formula & space group & system & method & remark & result \\
\hline
H loss from CH$_2$N* to give HCN* and H* on the Si-terminated (210) facet of TiSi (axis convention b < c < a) & - & - & harmonic transition-state theory on optB88-vdW//rev-vdW-DF2 & the same calculation in rev-vdW-DF2 missed its lab check on barriers & 200 °C forward rate constant, log10(k/s⁻¹) -0.6; 300 °C forward rate constant, log10(k/s⁻¹) 1.8; 400 °C forward rate constant, log10(k/s⁻¹) 3.5; log10 of the site-normalized backward rate constant in s⁻¹ at unit coverages, 300 °C 6.0 \\
a-In-Ga-Zn-O (In:Ga:Zn = 10:1:1) containing an H_i defect & - & 177-atom sample no. 3, Fermi level at the conduction band minimum, against ½H2 & DD-PBE0 & a learned potential made the glass; not checked against measurements & lowest defect formation energy over all sites, charge state +1 -1.34 eV; formation energy at the energetically preferred site for net charge -1, taking only the hydride form for the -1 state 0.57 eV; minimum formation energy across sites in the -1 charge state (O–H configuration with two electrons trapped nearby) 0.40 eV \\
O-vacancy defect near the interface of an amorphous Al$_2$O$_3$ film on amorphous InGa$_3$Zn$_2$O$_8$ & - & 1.9 Å into the amorphous Al2O3 from interface 1, at a site bonded to 2 Al + 1 Ga & TASK & one site in one model; a nearby site is lower; a lower state of another sort isn't counted; a lower structure may be missing; the same calculation in HSE06 missed its lab check & +2/0 trap level above the valence band edge of amorphous InGa$_3$Zn$_2$O$_8$ 2.53 eV \\
Ga$_2$O$_3$ in the amorphous state & - & Ga atom (with a share of the trapped electrons; neighbours O at 1.87, 1.90 and 1.94 Å; nearest metal Ga at 2.39 Å; 4.55 Å from the defect) at interstitial H (charge -1; as a hydroxyl; nearest metals Ga at 2.5 Å, Ga at 2.5 Å, Ga at 2.8 Å, Ga at 3.0 Å and Ga at 3.0 Å) & r²SCAN & not checked against measurements; a learned potential made the glass; metals trap two of the electrons, and in HSE06 such forms are almost never as stable as charge +1; includes a lasting rearrangement of the glass; without the cell's charged background, about 0.2 eV higher per unit of positive charge; with the core hole its sign may differ & initial-state gallium 1s core-electron binding energy minus its mean value in the film without defects 0.07 eV; ΔE$_B$(Ga 1s, initial state) with respect to the same site in the defect-free cell -0.43 eV \\
CHCHCC(C)O adsorbed on Ir(211) & - & - & r2SCAN+rVV10//rev-vdW-DF2 & the same calculation in rev-vdW-DF2 missed its lab check & formation energy referenced to gas-phase CH$_4$, H$_2$O and H$_2$ 6.00 eV \\
low-density amorphous structure of InGaZnO$_4$ at 5.24 grams per cubic centimetre & - & O atom (neighbours Ga at 1.86 Å (which has 3 O), In at 2.12 Å (5 O), In at 2.19 Å (5 O); 3.13 Å from the defect) at an O vacancy (charge 0; the missing O was bonded to 1 In, 1 Ga and 2 Zn; nearest metals Ga at 1.5 Å, In at 1.9 Å, Zn at 2.4 Å, Zn at 2.5 Å and Zn at 3.6 Å) & HSE06 on r2SCAN geometries & such values missed their lab check; a learned potential made the glass & ¹⁷O quadrupole coupling constant (C_Q) 5.79 MHz; electric-field-gradient (EFG) asymmetry η 0.38 \\
(2×1) phase of H-covered Si(001) & - & band of the Ge-H stretch of GeH2 bonded to two Si (the lower in wavenumber of 2 such; one mode per cell) at the reacting site before the step H* + H* → H2(g) (with one atom from each of two neighbouring top atoms that aren't dimerised (SiH-H and GeH-H); each site atom also has an outer H), 2.4 nm² cell & rev-vdW-DF2 & not checked against measurements & IR intensity per cell with the field normal to the surface 8.5 km/mol \\
BaRh$_2$B$_2$ & I4/mmm, No. 139 & r2SCAN structure & LAK & - & specific Sharvin conductance, (001) plane 0.180 ×10¹⁵ S/m²; specific Sharvin conductance, (100) plane 0.282 ×10¹⁵ S/m²; specific Sharvin conductance, (110) plane 0.309 ×10¹⁵ S/m²; specific Sharvin conductance, (101) plane 0.277 ×10¹⁵ S/m²; specific Sharvin conductance, (111) plane 0.305 ×10¹⁵ S/m² \\
zinc-blende Ge$_{0.5}$Si$_{0.5}$ & - & W$_{i}$ center, ordered model, neutral, 1e20 defects/cm³ & PBEsol (partly with r2SCAN force constants) + T-matrix and Boltzmann transport & the same calculation in r2SCAN missed its lab check; from a small supercell, whose images affect the defect strongly; the real, disordered material conducts heat much less well; the force constants are rough & lattice thermal conductivity suppression (1 − κ$_L$/κ$_L$,0) at 300 K 71 %; 300 K thermal resistivity rise due to defects 23 m K/kW \\
the reaction Al(N(CH3)2)Cl2* → AlCl2* + N(CH3)2* on Al/Ir-terminated IrAl(110) & - & - & r2SCAN+rVV10//rev-vdW-DF2 & this method puts whole depositions too far uphill & reaction energy for separately adsorbed reactants and products 0.39 eV \\
hydroxylated m-HfO$_2$($\bar{1}$11) with terminal and bridging OH coverages of 2.3 and 2.3 nm⁻² & - & N atom (bonded to 2 C and Zr; one of 2 alike) of intact adsorbed Zr(NMe2)4, coverage 0.76 per nm² & r2SCAN ΔSCF on r2SCAN+rVV10 geometries & its lab check passed, but had no case like this; at best metastable, as a reacted form is lower & binding energy E$_b$ of the nitrogen 1s level with respect to the vacuum level of the surface without adsorbates (calibrated to one measured line) 402.67 eV \\
gaseous HfEtCl2 & - & name: dichloro(ethyl)hafnium & ωB97X-D3(BJ) & - & zero point energy (ZPE) 1.776 eV \\
(0001) face of β-Si$_3$N$_4$ (6.0 NH$_2$ + 6.0 NH per nm²) after adsorption of 4.0 HF per nm² & - & reaction HF(g) → HF(surface, split or whole), 1.50 nm² cell & rev-vdW-DF2//r2SCAN+rVV10 & not checked against measurements & avg. reaction energy, zero to current coverage -1.16 eV; mean ΔE$_{rxn}$ from 2.7 nm⁻² up to this coverage -1.22 eV \\
gaseous Ir(CO)(PH3)⁺ & - & singlet, cation of: carbonyl(phosphine)iridium & ωB97X-D3(BJ) & - & net atomic charge of iridium in the Hirshfeld scheme 0.34 e; Hirshfeld (stockholder) charge of bound CO 0.13 e; phosphine ligand charge (Hirshfeld) 0.52 e \\
N_O in amorphous In-Ga-Zn-O (In:Ga:Zn = 1:2:1) & - & at an O site originally bonded to Ga at 1.84 Å, Zn at 1.92 Å, In at 2.10 Å, Fermi level at the conduction band minimum, against ½N2 and ½O2 & HSE06 & a learned potential made the glass; not checked against measurements, and a related check on crystals missed; a single hole may be bound too weakly; one site in one model & energy required to form the defect in charge state 0 4.45 eV \\
gaseous TiF4(py) & - & py: pyridine & PBE0-D3(BJ) & - & min. d(Ti-F) (central atom–ligand) 1.760 Å; maximum Ti-F distance between the central atom and its ligands 1.770 Å; d_Ti-N (central atom-ligand bond) 2.305 Å; IAO charge on the central Ti 1.76 e; QTAIM charge on the central Ti 2.49 e \\